How well do first-principles methods describe Rb2NaCrCl6 (Fm-3m)?

Lattice constant a
- calculated, PBEsol: 10.05 Å
- experiment: 10.1 Å (cubic)